DFT results

Q: What does DFT (r2SCAN) give for a V_Ag (q = 0) center in Sr2Ag2NiO2Se2 (#139) (36 atoms/cell)?
A: The density of electronic states g(E) within roughly 0.4 eV on either side of the Fermi level is 0.136 states/eV per atom and the spin polarisation near the Fermi level is 17.34 %.

Task: estimate the optB86b-vdW result for a (001)-oriented surface of wolframite indium niobate (7.7 Å thick layer).
Answer: CBM depth below vacuum 4.10 eV

Task: estimate the SevenNet-0 (machine-learned potential) result for a V_Tl (q = 0) center in TlGaF6 (#148) (32-atom cell, chemical potentials of the pure elements).
Answer: formation energy 9.00 eV

Q: What does DFT (PBEsol) give for Sc4BiSbS2 (#15)?
A: The density of electronic states g(E) within roughly 0.4 eV on either side of the Fermi level is 0.533 states/eV per atom, the largest normal-mode wavenumber at the simulation cell's Brillouin-zone center is 290.5 1/cm and the alloy formation enthalpy from the Pmmn parent compounds Sc2SbS and Sc2BiS is 2.922 meV/atom.

Q: What does DFT (r2SCAN) give for a (100)-oriented surface of HgTlCl (#129) (10.9 Å thick layer)?
A: The surface energy per unit area is 0.20 J m⁻².

Q: What does optPBE-vdW give for Ni3AuC (#166)?
A: The average volume per atom is 11.5 Å³ per atom.

Task: estimate the hybrid DFT (HSE06) result for a (10-10)-oriented surface of Zr3Rh2PdAl3 (#189) (12.3 Å thick layer).
Answer: work function φ 3.84 eV

Q: What does hybrid DFT (HSE06) give for a (010)-oriented surface of CrZrTaC3 (#44) (8.9 Å thick layer) (remark: doubtful: it includes the strain energy of another functional's geometry)?
A: The surface energy per unit area is 1.66 J m⁻².

Task: estimate the DFT (r2SCAN) result for a Ru_Sc (q = 0) center (site 3 of 3) in Sc5TiRu6 (#65) (36-atom cell, chemical potentials of the pure elements).
Answer: formation energy 1.37 eV

Task: estimate the DFT (r2SCAN) result for an Al_Zn center in ordered Cs0.5Rb1.5ZnSn (#6) (substituted fraction x = 1/8).
Answer: total spin moment per cell 1 Bohr magnetons and largest local magnetic moment (spin contribution) 0.119 Bohr magnetons

Task: estimate the vdW-DF2 result for a (110)-oriented surface of CoCu2Al2 (#107) (8.4 Å thick layer).
Answer: magnetic moment per atom 0.10 Bohr magnetons per atom

Q: What does DFT (LDA) give for a (0001)-oriented surface of Ag6Al (#148) (11.6 Å thick layer)?
A: The density of electronic states g(E) within roughly 0.2 eV on either side of the Fermi level is 0.340 states/eV per atom.

Q: What does DFT (r2SCAN) give for VFeGa (#107)?
A: The average volume per atom is 12.2 Å³ per atom.

Q: What does PET-OMat-S (machine-learned potential) give for AuAg4In (#156)?
A: The second-order elastic constant C44 is 27.03 GPa, the ν_H is 0.369, the longitudinal sound velocity v_l (polycrystalline) is 3.174 km s⁻¹, the transverse acoustic velocity v_T in polycrystalline form is 1.446 km s⁻¹ and the Debye temperature Θ_D from the average sound velocity is 182.3 K.

Task: estimate the hybrid DFT (HSE06) result for a (110)-oriented surface of orthorhombic lead(II) chloride (7.2 Å thick layer).
Answer: ionization energy 7.18 eV

Q: What does HISS give for an O_i (q = 0) center in SrInB2O6 (#148) (40 atoms/cell)?
A: The density of electronic states g(E) within roughly 0.4 eV on either side of the Fermi level is 0.326 states/eV per atom.